Computed values

* tetragonal Rb3TaO8 in I-42m, no. 121: Miller's rule for second-harmonic generation (r²SCAN's χ⁽²⁾, scaled to HSE06's gap) largest phase-matchable effective SHG coefficient at 1064 nm 0.00 pm/V
* HfTiO4 in P21212: Miller's rule for second-harmonic generation (r²SCAN's χ⁽²⁾, scaled to HSE06's gap) largest phase-matchable effective SHG coefficient at 1064 nm 1.70 pm/V